Computed values

Compound & Symmetry & Case & Theory & Result \\
\hline
hexagonal GaAl$_{2}$C & P6$_{3}$/mmc, no. 194 & - & HSE06 & density of states within about 0.2 eV of the Fermi level 0.123 states/eV per atom \\
hexagonal NbS & P-6m2, no. 187 & under uniaxial strain of +1.5% in the [1-100] direction, other dimensions fixed & HSE06 & density of states within about 0.2 eV of the Fermi level 0.522 states/eV per atom; mean Fermi velocity 6.696 10⁵ m/s; energy relative to the unstrained cell 3.261 meV/atom; uniaxial stress, positive in tension 4.474 GPa \\
rhombohedral Au$_{6}$Zn & R-3, no. 148 & P = 5 GPa & r2SCAN & density of states within about 0.2 eV of the Fermi level 0.264 states/eV per atom \\
tetragonal BaRhIrSn$_{2}$ & I-4m2, no. 119 & - & r2SCAN & density of states within about 0.2 eV of the Fermi level 0.363 states/eV per atom \\
rhombohedral ordered Ge$_{1.5}$Si$_{1.5}$C$_{2}$ & R3m, no. 160 & - & MS-PBEl & density of states within about 0.2 eV of the Fermi level 0.219 states/eV per atom \\
trigonal HfTaSi$_{2}$C$_{4}$ & P3m1, no. 156 & - & LAK & density of states within about 0.2 eV of the Fermi level 0.350 states/eV per atom \\
rhombohedral Hg$_{4}$SnS$_{3}$Te$_{2}$ & R3m, no. 160 & - & r²SCAN+rVV10 & density of states within about 0.2 eV of the Fermi level 0.306 states/eV per atom \\
trigonal Ti$_{3}$CoPt$_{2}$Si$_{3}$ & P3m1, no. 156 & -2% equibiaxial strain in (0001) & OFR2 & density of states within about 0.2 eV of the Fermi level 0.497 states/eV per atom \\
tetragonal Mn$_{2}$Au$_{3}$Al & P4mm, no. 99 & - & WC & density of states within about 0.2 eV of the Fermi level 0.578 states/eV per atom; spin polarisation near the Fermi level -47.29 %; largest spin moment on one atom 3.837 μB \\
Ti2NiLi5 & I4/mmm & - & AM05 & density of states within about 0.2 eV of the Fermi level 0.759 states/eV per atom \\
tetragonal Nb$_{2}$Ru$_{3}$ & I4/mmm, no. 139 & - & LDA & density of states within about 0.2 eV of the Fermi level 0.782 states/eV per atom \\
trigonal Ni$_{2}$Co$_{3}$Ge & P-3m1, no. 164 & - & SCAN & density of states within about 0.2 eV of the Fermi level 0.793 states/eV per atom; spin polarisation near the Fermi level -57.41 %; largest spin moment on one atom 1.762 μB \\
VSnSe$_4$ & C2/m, monoclinic & on the lattice of VPtSe4 & N12 & density of states within about 0.2 eV of the Fermi level 0.579 states/eV per atom; spin polarisation near the Fermi level 30.51 %; largest spin moment on one atom 0.608 μB \\
D0a TaNi$_{3}$ & - & - & LDA & density of states within about 0.2 eV of the Fermi level 0.595 states/eV per atom \\
tetragonal LuCuNiGe$_{2}$ & I-4m2, no. 119 & - & WC & density of states within about 0.2 eV of the Fermi level 0.373 states/eV per atom \\
tetragonal YTaGe & P4/nmm, no. 129 & - & HSE06 & density of states within about 0.2 eV of the Fermi level 0.806 states/eV per atom; shear modulus (Hill average) 54.46 GPa; Young's modulus (Hill average) 141.0 GPa; elastic constant C11 162.1 GPa; elastic constant C12 130.5 GPa; elastic constant C13 60.57 GPa \\
Ce2Pt4ZnSn3 & P-4m2 & - & PBEsol+SOC & density of states within about 0.2 eV of the Fermi level 2.103 states/eV per atom; largest spin moment on one atom 0.637 μB; largest orbital moment on one atom, in size 0.703 μB \\
rhombohedral Hf$_{3}$MoN$_{3}$ & R3m, no. 160 & P = 1.5 GPa & r2SCAN & density of states within about 0.2 eV of the Fermi level 0.663 states/eV per atom \\
tetragonal ordered Mo$_{0.5}$W$_{0.5}$ & P4/nmm, no. 129 & - & TM & density of states within about 0.2 eV of the Fermi level 0.525 states/eV per atom; mean Fermi velocity 5.146 10⁵ m/s \\
orthorhombic MgTiHgGa & Pmmm, no. 47 & - & r2SCAN & density of states within about 0.2 eV of the Fermi level 0.445 states/eV per atom; mean Fermi velocity 4.538 10⁵ m/s; shear modulus (Hill average) 50.09 GPa; Young's modulus (Hill average) 127.3 GPa; Poisson's ratio (Hill average) 0.271; longitudinal speed of sound in a polycrystal 4.453 km/s \\
TaMoCo5Rh & P4/mmm & - & LDA & density of states within about 0.2 eV of the Fermi level 0.972 states/eV per atom \\
cubic HfTa & Pm-3m, no. 221 & -1.5% equibiaxial strain in (001) & HSE06 & density of states within about 0.2 eV of the Fermi level 1.578 states/eV per atom; mean Fermi velocity 4.632 10⁵ m/s; mean in-plane stress, positive in tension 1.643 GPa \\
cubic USb & Fm-3m, no. 225 & - & LDA & density of states within about 0.2 eV of the Fermi level 4.071 states/eV per atom; mean Fermi velocity 0.871 10⁵ m/s; spin polarisation near the Fermi level 83.91 %; shear modulus (Hill average) 28.23 GPa; Young's modulus (Hill average) 76.19 GPa; elastic constant C11 243.2 GPa \\
CaCu2O3 & Cmmm & - & HSE06 & density of states within about 0.2 eV of the Fermi level 0.234 states/eV per atom \\